Simulation summary

CuAu-ordered InGaSb2 (space group P-4m2) was studied in r2SCAN+D4 (remark: doubtful: so small a gap may close between the k-points), where its calculated energy gap equals 0.07 eV. Measurements on Ga0.5In0.5Sb (alloy, F-43m) find a band gap of 0.43 eV.

SnSiTe (space group P4/nmm) was studied in rVV10, where its cell volume per atom equals 26.6 Å^3/atom.